Simulation summary

crystal & space group & case & method & remark & result \\
\hline
Ba$_{6}$Au$_{2}$Al intermetallic & Fmmm & (100)-oriented surface, 5.7 Å thick film & HISS & - & density of states within about 0.2 eV of the Fermi level 0.955 states/eV per atom \\
Pd2PrSi2 & I4/mmm & (100) slab, slab thickness = 4.1 Å & PBEsol+SOC & not the ground state & density of states within about 0.2 eV of the Fermi level 2.103 states/eV per atom; largest spin moment on one atom 2.061 μB; largest orbital moment on one atom, in size 1.684 μB \\
Cu$_{2}$SnTe$_{3}$ (copper tin telluride) & Imm2 & (010)-oriented surface, 12.9 Å thick film & WC & - & density of states within about 0.2 eV of the Fermi level 0.103 states/eV per atom \\
NbPdSi (niobium palladium silicide) & Pnma & (110)-oriented surface, 4.9 Å thick film & HSE06 & - & density of states within about 0.2 eV of the Fermi level 0.392 states/eV per atom \\
LaCuAlSi2 & I-4m2 & (100) surface, 8.1 Å film & PBEsol & doubtful & density of states within about 0.2 eV of the Fermi level 0.360 states/eV per atom \\
Zr$_{3}$HfSb$_{2}$P$_{2}$ (11$\bar{2}$0) & P3m1 & 9.5 Å thick film & AM05 & - & density of states within about 0.2 eV of the Fermi level 0.444 states/eV per atom \\
Sc$_{4}$PdCu$_{2}$Ga intermetallic & R$\bar{3}$m & - & r2SCAN+rVV10 & - & density of states within about 0.2 eV of the Fermi level 0.677 states/eV per atom \\
Hf$_{2}$MoRu intermetallic & P4/mmm & - & r²SCAN & - & density of states within about 0.2 eV of the Fermi level 0.754 states/eV per atom; mean Fermi velocity 5.509 10⁵ m/s \\